DFT-PBEsol run on AuCuSn₂ [P6̄m2], neutral Cu-on-Au antisite, 32 atoms per supercell, pure elements as reference finished: defect formation energy = 0.40 eV
PBE+D3(BJ) run on TiPt3SSe7 [P3m1], neutral Se vacancy (site 5 of 7), 36-atom cell, from the pure elements finished: defect formation energy = 1.80 eV
MACE-MPA-0 (machine-learned potential) run on alpha-Ti, neutral vacancy, 36 atoms per supercell, pure elements as reference finished: defect formation energy = 2.25 eV [lab value: Ti (P63/mmc): vacancy formation energy = 1.27 eV]
DFT-r2SCAN run on Ge₃Sn [P4̄m2], neutral Sn self-interstitial, supercell of 32 atoms, under tin-rich conditions (remark: doubtful: it includes the strain energy of another functional's geometry) finished: defect formation energy = 2.93 eV